Relaxed structures from a DFT study of Ag at the Σ7 (0001) twist grain boundary in hcp Ru

They can include metastable forms and reference structures, such as a clean host or a free molecule. Learned potentials proposed many of the starting structures, and made any amorphous part.

A periodic cell (AgRu251), relaxed in r2SCAN with the first 42 atoms held:
252
Lattice="12.3917 0 0 -6.1959 10.7316 0 0 0 25.8435" pbc="T T T"
Ru 8.261 0 1.094
Ru 2.065 3.577 1.094
Ru -4.131 7.154 1.094
Ru 5.596 0.525 1.155
Ru 2.943 1.006 1.155
Ru 0.365 1.547 1.186
Ru 10.049 2.046 1.155
Ru 7.354 2.487 1.186
Ru 4.674 3.119 1.186
Ru -0.6 4.102 1.155
Ru 9.139 4.584 1.155
Ru 6.561 5.124 1.186
Ru 3.853 5.623 1.155
Ru 1.158 6.065 1.186
Ru -1.523 6.697 1.186
Ru 5.596 7.679 1.155
Ru 2.943 8.161 1.155
Ru 0.365 8.702 1.186
Ru -2.343 9.2 1.155
Ru -5.039 9.642 1.186
Ru 4.674 10.274 1.186
Ru 4.131 0 24.749
Ru 6.796 0.525 24.688
Ru 9.449 1.006 24.688
Ru -0.365 1.547 24.658
Ru 2.343 2.046 24.688
Ru 5.038 2.487 24.658
Ru 7.718 3.119 24.658
Ru -2.065 3.577 24.749
Ru 0.6 4.102 24.688
Ru 3.253 4.584 24.688
Ru 5.831 5.124 24.658
Ru 8.539 5.623 24.688
Ru -1.158 6.065 24.658
Ru 1.522 6.697 24.658
Ru 4.131 7.154 24.749
Ru 6.796 7.679 24.688
Ru -2.943 8.161 24.688
Ru -0.365 8.702 24.658
Ru 2.343 9.2 24.688
Ru 5.038 9.642 24.658
Ru -4.674 10.274 24.658
Ru 4.133 0 3.297
Ru 1.488 0.495 3.253
Ru 11.222 1.04 3.253
Ru 8.565 1.528 3.256
Ru 5.883 2.044 3.254
Ru 3.237 2.553 3.255
Ru 0.593 3.077 3.252
Ru -2.064 3.578 3.296
Ru 7.685 4.072 3.255
Ru 5.027 4.616 3.254
Ru 2.37 5.106 3.251
Ru -0.312 5.621 3.264
Ru -2.957 6.128 3.252
Ru 6.79 6.653 3.255
Ru 4.133 7.155 3.296
Ru 1.487 7.649 3.25
Ru -1.169 8.194 3.251
Ru -3.826 8.682 3.255
Ru 5.883 9.198 3.252
Ru 3.237 9.706 3.254
Ru 0.593 10.229 3.257
Ru 8.265 0 5.363
Ru 5.61 0.508 5.379
Ru 2.959 1.023 5.379
Ru 0.309 1.532 5.387
Ru 10.034 2.046 5.378
Ru 7.379 2.55 5.39
Ru 4.723 3.073 5.39
Ru 2.071 3.578 5.37
Ru -0.587 4.086 5.377
Ru 9.154 4.598 5.391
Ru 6.505 5.111 5.39
Ru 3.842 5.623 5.376
Ru 1.182 6.126 5.391
Ru -1.474 6.652 5.39
Ru -4.127 7.154 5.362
Ru 5.611 7.665 5.377
Ru 2.958 8.178 5.377
Ru 0.306 8.688 5.399
Ru -2.357 9.202 5.379
Ru -5.014 9.704 5.389
Ru 4.722 10.225 5.387
Ru 1.487 0.507 7.526
Ru 11.221 1.025 7.522
Ru 8.563 1.53 7.539
Ru 5.901 2.045 7.526
Ru 3.25 2.561 7.542
Ru 0.598 3.064 7.527
Ru -2.063 3.572 7.547
Ru 7.685 4.082 7.535
Ru 5.027 4.606 7.527
Ru 2.377 5.11 7.529
Ru -0.299 5.625 7.537
Ru -2.952 6.136 7.532
Ru 6.793 6.646 7.539
Ru 1.488 7.666 7.516
Ru -1.175 8.188 7.525
Ru -3.829 8.686 7.54
Ru 5.901 9.2 7.526
Ru 3.25 9.711 7.536
Ru 0.595 10.22 7.544
Ru 4.137 0 7.558
Ru 4.14 7.158 7.554
Ru 8.268 -0.001 9.621
Ru 2.065 3.584 9.622
Ru -0.578 4.063 9.613
Ru 1.201 6.125 9.614
Ru -1.492 6.67 9.634
Ru -4.126 7.155 9.617
Ru 5.613 0.504 9.662
Ru 2.972 1.033 9.661
Ru 0.326 1.534 9.651
Ru 10.036 2.049 9.66
Ru 7.377 2.538 9.663
Ru 4.722 3.085 9.663
Ru 9.177 4.606 9.676
Ru 6.521 5.109 9.664
Ru 3.847 5.631 9.654
Ru 5.616 7.658 9.664
Ru 2.973 8.187 9.652
Ru 0.319 8.678 9.675
Ru -2.365 9.207 9.667
Ru -5.016 9.696 9.666
Ru 4.719 10.235 9.664
Ru 1.525 0.485 11.721
Ru 11.259 1.091 11.728
Ru 5.847 2.035 11.734
Ru 7.731 4.026 11.739
Ru 5.034 4.672 11.729
Ru 1.561 7.645 11.73
Ru 5.846 9.187 11.736
Ru 8.57 1.543 11.758
Ru 3.268 2.596 11.768
Ru 0.644 2.992 11.784
Ru 10.273 3.508 11.843
Ru 2.403 5.112 11.759
Ag -0.337 5.622 11.802
Ru -3 6.155 11.782
Ru 6.823 6.627 11.766
Ru 4.129 7.162 11.834
Ru -1.167 8.304 11.765
Ru -3.853 8.684 11.769
Ru 3.257 9.709 11.761
Ru 0.6 10.205 11.764
Ru -2.045 10.72 11.823
Ru 8.253 -0.001 14.012
Ru 2.053 3.576 14.013
Ru 8.251 7.156 14.028
Ru 10.859 0.457 14.101
Ru 1.149 1.083 14.115
Ru 3.839 1.529 14.076
Ru 6.544 2.029 14.113
Ru 9.122 2.57 14.087
Ru -0.61 3.058 14.064
Ru 4.662 4.034 14.107
Ru 7.334 4.668 14.108
Ru -2.359 5.115 14.094
Ru 2.92 6.154 14.078
Ru 5.585 6.63 14.075
Ru -1.536 7.591 14.11
Ru 1.153 8.223 14.112
Ru 3.84 8.688 14.081
Ru 6.549 9.185 14.115
Ru -3.269 9.729 14.08
Ru -0.608 10.202 14.073
Ru 0.351 5.608 14.227
Ru 6.78 0.498 16.178
Ru 9.424 1.025 16.179
Ru -0.325 1.536 16.175
Ru 2.36 2.05 16.18
Ru 5.015 2.536 16.176
Ru 7.669 3.082 16.181
Ru 10.317 3.575 16.225
Ru 0.585 4.061 16.2
Ru 3.23 4.603 16.182
Ru 5.87 5.111 16.178
Ru 8.552 5.626 16.186
Ru -1.194 6.116 16.204
Ru 1.486 6.667 16.199
Ru 4.123 7.153 16.222
Ru 6.778 7.655 16.183
Ru -2.967 8.181 16.181
Ru -0.325 8.688 16.182
Ru 2.358 9.204 16.178
Ru 5.016 9.694 16.177
Ru -4.72 10.237 16.183
Ru -2.072 10.729 16.219
Ru 8.254 -0.001 18.287
Ru 10.906 0.504 18.316
Ru 1.169 1.027 18.317
Ru 3.827 1.529 18.305
Ru 6.489 2.042 18.315
Ru 9.139 2.552 18.305
Ru -0.601 3.064 18.31
Ru 2.062 3.575 18.291
Ru 4.71 4.081 18.318
Ru 7.364 4.603 18.318
Ru -2.373 5.104 18.314
Ru 0.294 5.618 18.327
Ru 2.948 6.13 18.309
Ru 5.597 6.644 18.306
Ru 8.253 7.154 18.29
Ru -1.487 7.662 18.32
Ru 1.169 8.185 18.32
Ru 3.827 8.685 18.304
Ru 6.489 9.197 18.316
Ru -3.25 9.709 18.305
Ru -0.599 10.222 18.306
Ru 4.126 0 20.481
Ru 6.783 0.509 20.464
Ru 9.434 1.022 20.465
Ru -0.306 1.532 20.454
Ru 2.357 2.045 20.464
Ru 5.014 2.549 20.453
Ru 7.67 3.071 20.454
Ru 10.321 3.576 20.484
Ru 0.587 4.084 20.467
Ru 3.239 4.599 20.468
Ru 5.89 5.11 20.454
Ru 8.552 5.623 20.466
Ru -1.183 6.127 20.455
Ru 1.476 6.65 20.454
Ru 4.127 7.154 20.482
Ru 6.783 7.664 20.464
Ru -2.958 8.177 20.466
Ru -0.307 8.688 20.458
Ru 2.358 9.2 20.464
Ru 5.014 9.704 20.454
Ru -4.722 10.226 20.453
Ru 8.258 0 22.548
Ru 2.062 3.576 22.547
Ru 8.258 7.154 22.549
Ru 10.903 0.494 22.59
Ru 1.168 1.038 22.59
Ru 3.825 1.526 22.589
Ru 6.507 2.042 22.589
Ru 9.152 2.55 22.589
Ru -0.595 3.075 22.589
Ru 4.708 4.071 22.591
Ru 7.364 4.615 22.59
Ru -2.371 5.103 22.59
Ru 0.312 5.62 22.592
Ru 2.957 6.128 22.589
Ru 5.602 6.652 22.589
Ru -1.488 7.648 22.59
Ru 1.168 8.193 22.591
Ru 3.824 8.681 22.589
Ru 6.507 9.197 22.59
Ru -3.24 9.705 22.589
Ru -0.595 10.23 22.589

A periodic cell (AgRu251), relaxed in r2SCAN with the first 42 atoms held:
252
Lattice="12.3917 0 0 -6.1959 10.7316 0 0 0 25.8435" pbc="T T T"
Ru 8.261 0 1.094
Ru 2.065 3.577 1.094
Ru -4.131 7.154 1.094
Ru 5.596 0.525 1.155
Ru 2.943 1.006 1.155
Ru 0.365 1.547 1.186
Ru 10.049 2.046 1.155
Ru 7.354 2.487 1.186
Ru 4.674 3.119 1.186
Ru -0.6 4.102 1.155
Ru 9.139 4.584 1.155
Ru 6.561 5.124 1.186
Ru 3.853 5.623 1.155
Ru 1.158 6.065 1.186
Ru -1.523 6.697 1.186
Ru 5.596 7.679 1.155
Ru 2.943 8.161 1.155
Ru 0.365 8.702 1.186
Ru -2.343 9.2 1.155
Ru -5.039 9.642 1.186
Ru 4.674 10.274 1.186
Ru 4.131 0 24.749
Ru 6.796 0.525 24.688
Ru 9.449 1.006 24.688
Ru -0.365 1.547 24.658
Ru 2.343 2.046 24.688
Ru 5.038 2.487 24.658
Ru 7.718 3.119 24.658
Ru -2.065 3.577 24.749
Ru 0.6 4.102 24.688
Ru 3.253 4.584 24.688
Ru 5.831 5.124 24.658
Ru 8.539 5.623 24.688
Ru -1.158 6.065 24.658
Ru 1.522 6.697 24.658
Ru 4.131 7.154 24.749
Ru 6.796 7.679 24.688
Ru -2.943 8.161 24.688
Ru -0.365 8.702 24.658
Ru 2.343 9.2 24.688
Ru 5.038 9.642 24.658
Ru -4.674 10.274 24.658
Ru 4.128 -0.001 3.299
Ru 1.485 0.492 3.252
Ru 11.22 1.038 3.25
Ru 8.564 1.525 3.257
Ru 5.88 2.041 3.254
Ru 3.235 2.548 3.252
Ru 0.591 3.073 3.265
Ru 10.327 3.575 3.295
Ru 7.681 4.069 3.253
Ru 5.024 4.615 3.253
Ru 2.366 5.101 3.253
Ru -0.316 5.619 3.252
Ru -2.961 6.127 3.254
Ru 6.786 6.651 3.254
Ru 4.129 7.152 3.298
Ru 1.484 7.645 3.255
Ru -1.172 8.193 3.255
Ru -3.829 8.679 3.255
Ru 5.88 9.195 3.253
Ru 3.235 9.703 3.255
Ru 0.59 10.228 3.256
Ru 5.604 0.503 5.38
Ru 2.952 1.016 5.389
Ru 0.302 1.526 5.386
Ru 10.029 2.041 5.387
Ru 7.373 2.544 5.389
Ru 4.717 3.066 5.388
Ru 2.067 3.573 5.364
Ru -0.592 4.083 5.378
Ru 9.148 4.593 5.378
Ru 6.497 5.105 5.388
Ru 3.833 5.619 5.378
Ru 1.175 6.121 5.397
Ru -1.479 6.645 5.388
Ru 8.259 7.149 5.361
Ru 5.604 7.656 5.377
Ru 2.95 8.17 5.379
Ru 0.301 8.682 5.391
Ru -2.363 9.196 5.38
Ru -5.018 9.698 5.387
Ru 4.714 10.219 5.389
Ru 2.064 10.727 5.362
Ru 1.475 0.494 7.525
Ru 11.208 1.015 7.517
Ru 8.558 1.523 7.543
Ru 5.892 2.034 7.527
Ru 3.246 2.547 7.531
Ru 0.587 3.059 7.54
Ru 10.32 3.573 7.547
Ru 7.671 4.074 7.525
Ru 5.018 4.598 7.527
Ru 2.364 5.101 7.535
Ru -0.307 5.617 7.528
Ru -2.958 6.125 7.537
Ru 6.784 6.637 7.536
Ru 1.474 7.647 7.534
Ru -1.179 8.176 7.528
Ru -3.836 8.679 7.538
Ru 5.893 9.187 7.525
Ru 3.237 9.7 7.538
Ru 0.588 10.214 7.539
Ru 4.126 7.148 7.554
Ru -2.071 10.727 7.562
Ru 0.306 1.51 9.619
Ru 2.072 3.565 9.596
Ru -0.603 4.078 9.627
Ru 8.256 7.147 9.618
Ru 4.708 10.218 9.65
Ru 2.061 10.721 9.62
Ru 5.604 0.487 9.664
Ru 2.947 1.022 9.684
Ru 10.029 2.043 9.664
Ru 7.367 2.524 9.665
Ru 4.714 3.071 9.659
Ru 9.149 4.591 9.659
Ru 6.512 5.099 9.662
Ru 3.832 5.618 9.656
Ru 1.168 6.092 9.675
Ru -1.493 6.655 9.657
Ru 5.601 7.64 9.66
Ru 2.954 8.168 9.669
Ru 0.314 8.677 9.665
Ru -2.368 9.196 9.664
Ru -5.025 9.68 9.656
Ru 11.194 1.014 11.726
Ru 5.825 2.014 11.73
Ru 7.727 4.022 11.734
Ru 5.036 4.655 11.729
Ru 1.507 7.591 11.74
Ru -1.154 8.211 11.729
Ru 5.84 9.175 11.725
Ru 1.534 0.388 11.768
Ru 8.544 1.517 11.771
Ru 3.314 2.558 11.775
Ag 0.624 3.039 11.846
Ru 10.264 3.584 11.825
Ru 2.402 5.133 11.769
Ru -0.394 5.644 11.751
Ru -2.956 6.124 11.756
Ru 6.798 6.614 11.766
Ru 4.114 7.126 11.828
Ru -3.863 8.682 11.762
Ru 3.268 9.733 11.755
Ru 0.599 10.192 11.77
Ru -2.069 10.729 11.832
Ru 8.259 0.003 14.018
Ru -4.137 7.167 14.015
Ru 10.881 0.491 14.12
Ru 1.15 1.1 14.113
Ru 3.856 1.541 14.088
Ru 6.558 2.043 14.106
Ru 9.141 2.586 14.075
Ru 2.107 3.619 14.091
Ru 4.682 4.053 14.114
Ru 7.354 4.684 14.105
Ru -2.338 5.12 14.08
Ru 0.372 5.612 14.101
Ru 2.945 6.162 14.087
Ru 5.601 6.643 14.078
Ru -1.517 7.629 14.114
Ru 1.156 8.257 14.108
Ru 3.855 8.702 14.075
Ru 6.555 9.203 14.108
Ru -3.248 9.737 14.074
Ru -0.593 10.215 14.085
Ru -0.644 3.069 14.155
Ru 4.133 0.008 16.224
Ru 6.791 0.514 16.178
Ru 9.431 1.034 16.188
Ru -0.31 1.538 16.196
Ru 2.373 2.055 16.187
Ru 5.03 2.548 16.182
Ru 7.681 3.094 16.177
Ru -2.067 3.59 16.227
Ru 0.598 4.093 16.19
Ru 3.247 4.616 16.19
Ru 5.888 5.125 16.18
Ru 8.566 5.639 16.178
Ru -1.167 6.129 16.183
Ru 1.486 6.671 16.182
Ru 4.136 7.167 16.223
Ru 6.79 7.668 16.177
Ru -2.958 8.191 16.179
Ru -0.312 8.697 16.18
Ru 2.373 9.214 16.177
Ru 5.025 9.703 16.18
Ru -4.708 10.25 16.177
Ru 8.261 0.006 18.289
Ru 10.912 0.512 18.317
Ru 1.179 1.034 18.32
Ru 3.836 1.539 18.307
Ru 6.499 2.051 18.318
Ru 9.146 2.562 18.307
Ru -0.591 3.076 18.314
Ru 2.068 3.584 18.296
Ru 4.722 4.09 18.319
Ru 7.375 4.612 18.317
Ru -2.361 5.119 18.305
Ru 0.303 5.629 18.312
Ru 2.955 6.142 18.305
Ru 5.607 6.654 18.306
Ru -4.129 7.163 18.288
Ru -1.478 7.668 18.317
Ru 1.179 8.191 18.316
Ru 3.834 8.692 18.307
Ru 6.499 9.207 18.315
Ru -3.242 9.716 18.305
Ru -0.589 10.23 18.305
Ru 4.132 0.004 20.482
Ru 6.788 0.514 20.465
Ru 9.44 1.027 20.468
Ru -0.301 1.538 20.457
Ru 2.364 2.051 20.468
Ru 5.02 2.554 20.457
Ru 7.676 3.078 20.454
Ru -2.065 3.583 20.481
Ru 0.592 4.093 20.466
Ru 3.245 4.606 20.466
Ru 5.896 5.116 20.454
Ru 8.559 5.629 20.464
Ru -1.175 6.132 20.457
Ru 1.479 6.654 20.458
Ru 4.132 7.159 20.481
Ru 6.789 7.669 20.463
Ru -2.952 8.182 20.465
Ru -0.3 8.693 20.453
Ru 2.363 9.205 20.465
Ru 5.02 9.709 20.454
Ru -4.716 10.23 20.455
Ru 8.26 0.002 22.548
Ru -4.131 7.157 22.547
Ru 10.906 0.496 22.59
Ru 1.171 1.04 22.59
Ru 3.828 1.529 22.588
Ru 6.51 2.045 22.59
Ru 9.155 2.554 22.589
Ru -0.592 3.078 22.592
Ru 2.066 3.579 22.55
Ru 4.71 4.074 22.59
Ru 7.367 4.618 22.591
Ru -2.369 5.106 22.589
Ru 0.314 5.622 22.59
Ru 2.96 6.131 22.589
Ru 5.605 6.655 22.589
Ru -1.486 7.652 22.59
Ru 1.17 8.196 22.59
Ru 3.827 8.683 22.589
Ru 6.51 9.199 22.59
Ru -3.237 9.708 22.588
Ru -0.592 10.232 22.589

A periodic cell (AgRu251), relaxed in r2SCAN with the first 42 atoms held:
252
Lattice="12.3917 0 0 -6.1959 10.7316 0 0 0 25.8435" pbc="T T T"
Ru 8.261 0 1.094
Ru 2.065 3.577 1.094
Ru -4.131 7.154 1.094
Ru 5.596 0.525 1.155
Ru 2.943 1.006 1.155
Ru 0.365 1.547 1.186
Ru 10.049 2.046 1.155
Ru 7.354 2.487 1.186
Ru 4.674 3.119 1.186
Ru -0.6 4.102 1.155
Ru 9.139 4.584 1.155
Ru 6.561 5.124 1.186
Ru 3.853 5.623 1.155
Ru 1.158 6.065 1.186
Ru -1.523 6.697 1.186
Ru 5.596 7.679 1.155
Ru 2.943 8.161 1.155
Ru 0.365 8.702 1.186
Ru -2.343 9.2 1.155
Ru -5.039 9.642 1.186
Ru 4.674 10.274 1.186
Ru 4.131 0 24.749
Ru 6.796 0.525 24.688
Ru 9.449 1.006 24.688
Ru -0.365 1.547 24.658
Ru 2.343 2.046 24.688
Ru 5.038 2.487 24.658
Ru 7.718 3.119 24.658
Ru -2.065 3.577 24.749
Ru 0.6 4.102 24.688
Ru 3.253 4.584 24.688
Ru 5.831 5.124 24.658
Ru 8.539 5.623 24.688
Ru -1.158 6.065 24.658
Ru 1.522 6.697 24.658
Ru 4.131 7.154 24.749
Ru 6.796 7.679 24.688
Ru -2.943 8.161 24.688
Ru -0.365 8.702 24.658
Ru 2.343 9.2 24.688
Ru 5.038 9.642 24.658
Ru -4.674 10.274 24.658
Ru 4.13 0.001 3.298
Ru 1.485 0.496 3.254
Ru 11.22 1.042 3.252
Ru 8.564 1.528 3.253
Ru 5.881 2.044 3.254
Ru 3.235 2.551 3.255
Ru 0.59 3.077 3.253
Ru -2.066 3.578 3.306
Ru 7.682 4.072 3.252
Ru 5.024 4.617 3.254
Ru 2.368 5.105 3.255
Ru -0.316 5.621 3.252
Ru -2.96 6.128 3.253
Ru 6.786 6.654 3.254
Ru 4.13 7.155 3.295
Ru 1.485 7.65 3.253
Ru -1.172 8.194 3.254
Ru -3.828 8.682 3.255
Ru 5.881 9.199 3.254
Ru 3.235 9.706 3.254
Ru 0.59 10.231 3.255
Ru 8.26 0.001 5.361
Ru 5.605 0.51 5.378
Ru 2.953 1.023 5.378
Ru 0.302 1.534 5.396
Ru 10.03 2.045 5.38
Ru 7.373 2.55 5.396
Ru 4.718 3.072 5.388
Ru 2.066 3.577 5.361
Ru -0.59 4.087 5.38
Ru 9.148 4.601 5.38
Ru 6.497 5.111 5.388
Ru 3.835 5.625 5.377
Ru 1.177 6.128 5.388
Ru -1.479 6.65 5.396
Ru -4.13 7.156 5.361
Ru 5.604 7.664 5.378
Ru 2.953 8.177 5.378
Ru 0.301 8.688 5.388
Ru -2.362 9.201 5.378
Ru -5.018 9.705 5.388
Ru 4.718 10.227 5.388
Ru 1.477 0.508 7.531
Ru 11.214 1.028 7.523
Ru 8.554 1.529 7.534
Ru 5.894 2.045 7.531
Ru 3.241 2.556 7.538
Ru 0.594 3.07 7.534
Ru 7.672 4.084 7.523
Ru 5.016 4.605 7.526
Ru 2.362 5.11 7.536
Ru -0.302 5.624 7.522
Ru -2.956 6.137 7.534
Ru 6.785 6.648 7.536
Ru 1.477 7.663 7.526
Ru -1.18 8.182 7.531
Ru -3.835 8.687 7.538
Ru 5.894 9.199 7.526
Ru 3.241 9.71 7.536
Ru 0.589 10.224 7.538
Ru 4.129 0.001 7.554
Ru -2.067 3.578 7.559
Ru 4.129 7.155 7.553
Ru 8.26 0.001 9.619
Ru 10.021 2.04 9.638
Ru 2.066 3.579 9.62
Ru -0.581 4.084 9.638
Ru 9.146 4.612 9.638
Ru 6.505 5.119 9.647
Ru 1.178 6.117 9.647
Ru -4.131 7.157 9.62
Ru 4.706 10.232 9.647
Ru 5.602 0.504 9.662
Ru 2.959 1.025 9.661
Ru 0.312 1.539 9.664
Ru 7.37 2.539 9.664
Ru 4.708 3.081 9.663
Ru 3.832 5.628 9.664
Ru -1.488 6.658 9.664
Ru 5.601 7.661 9.665
Ru 2.957 8.178 9.664
Ru 0.311 8.693 9.663
Ru -2.367 9.207 9.661
Ru -5.021 9.694 9.663
Ru 1.521 0.464 11.729
Ru 11.252 1.006 11.729
Ru 5.834 2.031 11.731
Ru 7.632 4.064 11.729
Ru 5.058 4.67 11.728
Ru -0.301 5.67 11.73
Ru 1.511 7.595 11.726
Ru -1.163 8.244 11.731
Ru 5.818 9.206 11.728
Ru 4.13 0.002 11.825
Ru 8.486 1.498 11.781
Ru 3.237 2.574 11.766
Ru 0.655 3.027 11.78
Ru 2.332 5.107 11.764
Ru -2.948 6.212 11.781
Ru 6.802 6.625 11.763
Ru 4.13 7.156 11.825
Ru -3.849 8.673 11.766
Ru 3.254 9.737 11.764
Ru 0.607 10.221 11.764
Ag -2.067 3.579 11.888
Ru 2.07 3.58 14.028
Ru 8.256 7.155 14.028
Ru 2.067 10.724 14.028
Ru 10.874 0.477 14.125
Ru 1.153 1.091 14.109
Ru 3.855 1.528 14.076
Ru 6.568 2.029 14.109
Ru 9.131 2.546 14.129
Ru -0.577 3.052 14.128
Ru 4.679 4.033 14.104
Ru 7.37 4.649 14.126
Ru -2.357 5.125 14.129
Ru 0.345 5.597 14.125
Ru 2.941 6.151 14.073
Ru 5.593 6.62 14.072
Ru -1.524 7.602 14.108
Ru 1.156 8.236 14.104
Ru 3.86 8.684 14.072
Ru 6.559 9.184 14.104
Ru -3.251 9.725 14.076
Ru -0.602 10.202 14.076
Ru 6.787 0.498 16.18
Ru 9.431 1.018 16.196
Ru -0.309 1.53 16.194
Ru 2.371 2.048 16.18
Ru 5.025 2.537 16.178
Ru 7.679 3.078 16.194
Ru -2.064 3.576 16.231
Ru 0.598 4.077 16.196
Ru 3.241 4.603 16.178
Ru 5.883 5.109 16.177
Ru 8.562 5.631 16.196
Ru -1.171 6.118 16.194
Ru 1.486 6.657 16.177
Ru 4.132 7.153 16.217
Ru 6.785 7.655 16.179
Ru -2.958 8.18 16.18
Ru -0.312 8.687 16.178
Ru 2.369 9.199 16.178
Ru 5.026 9.691 16.177
Ru -4.709 10.234 16.177
Ru -2.064 10.73 16.219
Ru 10.913 0.501 18.317
Ru 1.18 1.025 18.318
Ru 3.836 1.529 18.305
Ru 6.495 2.04 18.318
Ru 9.149 2.552 18.313
Ru -0.591 3.066 18.314
Ru 2.071 3.575 18.292
Ru 4.718 4.08 18.316
Ru 7.372 4.604 18.317
Ru -2.362 5.107 18.314
Ru 0.304 5.62 18.317
Ru 2.954 6.13 18.304
Ru 5.604 6.645 18.305
Ru -4.133 7.158 18.292
Ru -1.479 7.66 18.318
Ru 1.177 8.179 18.316
Ru 3.834 8.683 18.304
Ru 6.497 9.197 18.316
Ru -3.243 9.709 18.305
Ru -0.593 10.219 18.306
Ru 2.062 10.725 18.292
Ru 4.131 -0.001 20.481
Ru 6.787 0.508 20.465
Ru 9.439 1.021 20.468
Ru -0.301 1.532 20.458
Ru 2.363 2.045 20.465
Ru 5.019 2.549 20.455
Ru 7.675 3.071 20.458
Ru -2.065 3.576 20.483
Ru 0.593 4.086 20.467
Ru 3.244 4.6 20.466
Ru 5.894 5.11 20.454
Ru 8.557 5.623 20.468
Ru -1.177 6.127 20.458
Ru 1.48 6.648 20.454
Ru 4.131 7.153 20.481
Ru 6.786 7.662 20.465
Ru -2.953 8.177 20.466
Ru -0.301 8.687 20.455
Ru 2.363 9.199 20.465
Ru 5.019 9.703 20.454
Ru -4.717 10.225 20.455
Ru 2.066 3.576 22.548
Ru -4.132 7.154 22.548
Ru 2.064 10.729 22.548
Ru 10.906 0.493 22.59
Ru 1.171 1.038 22.59
Ru 3.827 1.526 22.589
Ru 6.509 2.042 22.59
Ru 9.155 2.55 22.591
Ru -0.592 3.075 22.591
Ru 4.71 4.071 22.59
Ru 7.366 4.616 22.59
Ru -2.369 5.103 22.591
Ru 0.314 5.62 22.59
Ru 2.959 6.127 22.589
Ru 5.604 6.653 22.589
Ru -1.486 7.649 22.59
Ru 1.17 8.193 22.59
Ru 3.827 8.68 22.589
Ru 6.51 9.197 22.59
Ru -3.237 9.705 22.589
Ru -0.592 10.229 22.589
